First-principles data

conversion of Al(CH3CH(CH2)CH3)2(CH2CHCH2)* to Al(CH3CH(CH2)CH3)2* + CH2CHCH2* on the Al-terminated (10-11) facet of Ni2Al3 | harmonic transition-state theory on rev-vdW-DF2 (remark: this method missed its lab check on barriers) | log₁₀ of the forward rate constant kf (s⁻¹) at 200 °C 12.2 | log₁₀ of the forward rate constant kf (s⁻¹) at 300 °C 12.3 | log₁₀ of the forward rate constant kf (s⁻¹) at 400 °C 12.4 | log10 kb (s⁻¹ per site, unit coverages) at 300 °C 7.3 | common logarithm of the reaction probability per molecule striking the surface from the gas at 300 °C 0.0
Al(CH3CH(CH2)CH3)F2* → AlF2* + CH3CH(CH2)CH3* on the Al-terminated NiAl(100) surface | harmonic transition-state theory on RPBE//rev-vdW-DF2 | log₁₀ of the forward rate constant kf (s⁻¹) at 200 °C 3.6 | log₁₀ of the forward rate constant kf (s⁻¹) at 300 °C 5.2 | log₁₀ of the forward rate constant kf (s⁻¹) at 400 °C 6.3 | log10 kb (s⁻¹ per site, unit coverages) at 300 °C 5.2 | common logarithm of the reaction probability per molecule striking the surface from the gas at 300 °C 0.0
reaction MoH2Cp2* → MoH2(Cp)* + (Cp)* on Mo(321) precovered with 1.8 (Cp) per nm², in-plane cell area 1.67 nm² | harmonic transition-state theory on r2SCAN+rVV10//rev-vdW-DF2 (remark: the same calculation in rev-vdW-DF2 missed its lab check on clean surfaces' barriers; an adsorbate's ring lies on the surface, and has nearly left its metal; an adsorbed state may be short-lived; it may split as it lands; the barrier may be far too high, as the path may not begin at the reactant's lowest pose; may be too fast, as any rise to the separated fragments isn't counted) | log₁₀ of the forward rate constant kf (s⁻¹) at 200 °C 6.2 | log₁₀ of the forward rate constant kf (s⁻¹) at 300 °C 7.3 | log₁₀ of the forward rate constant kf (s⁻¹) at 400 °C 8.0
NbBr5* → NbBr4* + Br* on Nb-precovered, Si-terminated NbSi2(10-12) (16.9 Nb/nm²), in-plane cell area 1.53 nm² | harmonic transition-state theory on rev-vdW-DF2 (remark: this method missed its lab check on clean surfaces' barriers; the surface itself rearranges; a bond is so stretched that an adsorbate may be little more than its pieces; the layer rearranges into a lower form than its reference; an adsorbed state may be short-lived; it may split as it lands; counts from the reactant's rearranged layer; the layer is metastable; only an estimate, as no saddle converged; may be too fast, as any rise to the separated fragments isn't counted) | log₁₀ of the forward rate constant kf (s⁻¹) at 200 °C 12.8 | log₁₀ of the forward rate constant kf (s⁻¹) at 300 °C 12.7 | log₁₀ of the forward rate constant kf (s⁻¹) at 400 °C 12.6
H transfer from adsorbed Si2H6 to the Ni/Si-terminated NiSi(010) surface (unit cell with b < a < c) to give SiH3SiH2* and H* | harmonic transition-state theory on rev-vdW-DF2 (remark: this method missed its lab check on barriers; an adsorbate has partly split; further bonds break past the saddle) | log₁₀ of the forward rate constant kf (s⁻¹) at 200 °C 11.2 | log₁₀ of the forward rate constant kf (s⁻¹) at 300 °C 11.6 | log₁₀ of the forward rate constant kf (s⁻¹) at 400 °C 11.9
N2H4* + F* → NH2NH* + HF* on Ir(111) predosed to 7.8 F per nm², in-plane cell area 1.03 nm² | harmonic transition-state theory on optB88-vdW//rev-vdW-DF2 (remark: the same calculation in rev-vdW-DF2 missed its lab check on clean surfaces' barriers; a lower minimum lies just before the saddle; may be too fast, as any rise to the separated fragments isn't counted) | log10 of the forward rate coefficient in s⁻¹ per surface site at 200 °C, for unit coverages of the reactants 6.9 | log10 of the forward rate coefficient in s⁻¹ per surface site at 300 °C, for unit coverages of the reactants 8.0 | log10 of the forward rate coefficient in s⁻¹ per surface site at 400 °C, for unit coverages of the reactants 8.8
reaction Rh(acac)(cod)* → Rh(cod)* + acac* on Rh(211) precovered with 7.9 O per nm², 1.78 nm² cell, acac: acetylacetonate, cod: 1,5-cyclooctadiene | harmonic transition-state theory on optB88-vdW//rev-vdW-DF2 (remark: the same calculation in rev-vdW-DF2 missed its lab check on clean surfaces' barriers; the surface itself rearranges; only an estimate, as no saddle converged; may be too fast, as any rise to the separated fragments isn't counted) | log₁₀ of the forward rate constant kf (s⁻¹) at 200 °C 9.3 | log₁₀ of the forward rate constant kf (s⁻¹) at 300 °C 10.2 | log₁₀ of the forward rate constant kf (s⁻¹) at 400 °C 10.8
NH3* dissociation to NH2* + H* on Cl/Ru(0001) with 6.9 Cl atoms/nm², in-plane cell area 1.02 nm² | harmonic transition-state theory on optB88-vdW//rev-vdW-DF2 (remark: the same calculation in rev-vdW-DF2 missed its lab check on clean surfaces' barriers) | log₁₀ of the forward rate constant kf (s⁻¹) at 200 °C -3.5 | log₁₀ of the forward rate constant kf (s⁻¹) at 300 °C -0.5 | log₁₀ of the forward rate constant kf (s⁻¹) at 400 °C 1.7 | log10 kb (s⁻¹ per site, unit coverages) at 300 °C 5.7 | decadic logarithm of the reactive sticking coefficient at 300 °C in the absence of blocking by the layer -7.4